First-principles data

When rhodium palladium phosphide (RhPdP) (space group P4/nmm, tetragonal) is calculated with DFT (r2SCAN), the cell volume per atom is 14.4 Å3/atom.